First-principles data

* monoclinic RhSSn in P2₁/c: HSE06 computed direct band gap 0.91 eV
* hexagonal GeN₂OZn₂ in P6₃mc: HSE06 computed direct band gap 3.01 eV, computed SOC-corrected band gap 3.00 eV